| formula | space group | case | method | remark | result |
|---|---|---|---|---|---|
| C8H8BrNSe2 | P21, #4 | - | r2SCAN+D3(BJ) | - | harmonic mean of the directional hole effective masses 4.438 m_0 |
| Cs2InBiI6 | R3, #146 | - | optB88-vdW | - | harmonic mean of the directional hole effective masses 0.067 m_0 |
| CH4N2Se | P-421m, #113 | - | r2SCAN+D4 | doubtful | harmonic mean of the directional hole effective masses 2.252 m_0 |
| CHF3 | P63 | at 3 GPa | rVV10 | doubtful | harmonic mean of the directional hole effective masses 6.215 m_0 |
| C5H5BrClN | Pca21, #29 | pressure: 2 GPa | LDA | doubtful | harmonic mean of the directional hole effective masses 3.057 m_0 |
| ZnIn2S2TeSe | P1, #1 | - | PBEsol+D3(BJ) | - | harmonic mean of the directional hole effective masses 0.270 m_0 |
| W2Mo2Se3Te5 | P3m1, #156 | -4.5% biaxial strain parallel to (0001) | optB88-vdW | - | harmonic mean of the directional hole effective masses 0.556 m_0 |
| LuAgS2 | I41md, #109 | pressure: 1.5 GPa | BLYP+D3 | doubtful | harmonic mean of the directional hole effective masses 0.477 m_0 |
| Sr2PbB3P3O15 | C2, #5 | [100] axis strained uniaxially by +1% | PBEsol | doubtful | harmonic mean of the directional hole effective masses 1.621 m_0 |
| LiH3O2 | C2/m | +0.75% biaxial strain in the (001) plane | r2SCAN+D3(BJ) | doubtful | harmonic mean of the directional hole effective masses 3.237 m_0 |
| AlN | Fm-3m | +1.5% uniaxial strain along [001] | MN12-L | - | harmonic mean of the directional hole effective masses 0.620 m_0 |
| BiAt3 | R-3 | - | LDA | doubtful | harmonic mean of the directional hole effective masses 1.213 m_0 |
| Pb6MoW3O18 | R3, #146 | lattice fixed to that of Ba6MoW3O18 | PBEsol | - | harmonic mean of the directional hole effective masses 0.998 m_0 |
| Ag3P11 | Cm, #8 | pressure: 1.5 GPa | revTPSS | - | harmonic mean of the directional hole effective masses 0.325 m_0 |
| Cs4TaNb3N8 | P-4, #81 | - | LAK | - | harmonic mean of the directional hole effective masses 0.656 m_0 |
| SnSeO | P31, #144 | - | r²SCAN | - | harmonic mean of the directional hole effective masses 1.368 m_0 |
| Mg4HgPbSe4Te2 | Cm, #8 | +3% equibiaxial strain in (010), other strain components zero | rSCAN | - | harmonic mean of the directional hole effective masses 0.914 m_0 |
| SnGaSiN3 | Cc | - | PBEsol | - | harmonic mean of the directional hole effective masses 1.555 m_0; median of the optical transition energies 5.125 eV |
| Zn2HgSe2Te | Cm | - | LDA+U | - | harmonic mean of the directional hole effective masses 0.115 m_0 |
| CsNaZnS2 | C2/c, #15 | [100] axis strained uniaxially by +3% | PBEsol | - | harmonic mean of the directional hole effective masses 0.800 m_0; energy relative to the unstrained structure 0.872 meV per atom; σ_uniaxial (tensile > 0) 0.419 GPa |
| SrO | Pm-3m, #221 | pressure: 5 GPa | HSE06 | doubtful: two programs disagree under PBEsol | harmonic mean of the directional hole effective masses 0.713 m_0 |
| SrCu2S2 | I4/mmm | - | optB88-vdW | - | harmonic mean of the directional hole effective masses 1.294 m_0; Voigt–Reuss–Hill shear modulus 29.00 GPa; VRH-averaged elastic modulus E 76.96 GPa; elastic tensor component C11 141.7 GPa; elastic tensor component C12 28.40 GPa |
| SrTiN2O8 | C2/c, #15 | -2.4% biaxial strain parallel to (100) | PBEsol | - | harmonic mean of the directional hole effective masses 1.464 m_0; energy relative to the unstrained structure 7.894 meV per atom; average in-plane normal stress (+ tensile, − compressive) -4.246 GPa |
| W3S2Se4 | P3m1 | +1% uniaxial strain along [11-20] | r2SCAN+D3(BJ) | - | harmonic mean of the directional hole effective masses 0.829 m_0; energy relative to the unstrained structure 1.206 meV per atom; σ_uniaxial (tensile > 0) 1.966 GPa |